Simulation summary

formula	method	E<sub>mig</sub> [eV]
Si diffusion via the O–Si⁴⁺–O path at the +3.2%-strained SiO<sub>2</sub>/Si(110) interface (model A, hop around site 8, ∠Si–O–Si = 129° and 153°)	r2SCAN (CP2K, relaxed, force limit: 0.5, mesh: 1)	0.54
B hopping along Si¹⁺-Si²⁺-O at a Si(110)/SiO2 interface, model A (entry 52: Si-Si 2.31 Å, Si-O-Si 146°) at -1.2% strain	hybrid DFT (HSE06)	1.30
C hopping along Si⁰-Si³⁺-O at a Si(110)/SiO2 interface, model A (entry 62: Si-Si 2.34 Å, Si-O-Si 150°) at -2.6% strain	HSE06 (VASP, on a learned potential's structure)	3.81
Si(001)/SiO<sub>2</sub> interface model A with Ge migrating along the 118° Si3+–O–Si4+ linkage across site 1	HSE06 (VASP, on relaxed structures, arrangements: 3, test path: True)	0.46
phosphorus diffusion via O-Si⁴⁺-O around site 79 in amorphous SiO<sub>2</sub> model A (Si-O-Si bond angles of 137° and 138°)	HSE06 (VASP, on relaxed structures, mesh: 1, relaxer: hse06, test path: True)	1.51